{"formula": "Si", "case": "B on a lattice site neighboring a Li interstitial defect, charge 0, C3v symmetry, local vibrational mode: the highest of 2, mainly a stretch of Si-B", "xc": "RPBE at r2SCAN's lattice", "harmonic vibrational frequency (64-site supercell, single k-point) [1/cm]": 638}
{"formula": "amorphous In-Ga-O with In:Ga = 2:1", "case": "O atom (bonded to 3 In and 1 Ga at 1.88 to 2.35 Å) (the lower in coupling of 2 such), defect-free, melt-quenched sample 2", "xc": "HSE06 on r2SCAN geometries", "remark": "such values missed their lab check; a learned potential made the glass", "NQCC C_Q for ¹⁷O [MHz]": -1.74}
{"formula": "α-Al2O3", "sg": "R-3c", "case": "N on O's site next to interstitial H, charge -1, spin 1/2, about C1 symmetry, nucleus: O with 4 Al at 1.87 to 1.98 Å and 1 H at 2.04 Å, 2.04 Å from the atom with the most spin, mean of 2 alike", "xc": "r2SCAN on HSE06 geometries", "remark": "this charge is never the stable one; in a test radical the isotropic part was over 25% off the all-electron value", "isotropic hyperfine parameter a for ¹⁷O [MHz]": -41.6, "oxygen-17 anisotropic hyperfine constant b, defined by A∥ = a + 2b [MHz]": -9.42}
{"formula": "hafnon (HfSiO₄)", "case": "N-on-O substitution neighboring a missing O atom, charge +2, spin 1/2, about Cs symmetry, nucleus: Hf with 6 O at 2.04 to 2.32 Å and 1 N at 2.20 Å, 2.2 Å from the atom with the most spin", "xc": "HSE06", "remark": "the isotropic part lacks core polarization", "principal component of A(¹⁷⁷Hf) with the smallest absolute value [MHz]": -22.7, "intermediate-magnitude principal value of the ¹⁷⁷Hf hyperfine tensor [MHz]": -23.5, "largest-magnitude principal value of the ¹⁷⁷Hf hyperfine tensor [MHz]": -27.1}